parallel bilayer of CdCl2 on GaSe midway between AbbA BcA and AbbA CaB stacking, registry given bottom first, anions in caps, strained to a shared lattice constant a; r2SCAN+rVV10 (remark: not checked against measurements); energy measured from the AbbA BcA stacking sequence: 12.39 meV per unit cell; vdW gap d$_{vdW}$ (atomic plane to atomic plane): 3.280 Å; Δφ (electrostatic potential in vacuum, above minus below): 47.4 mV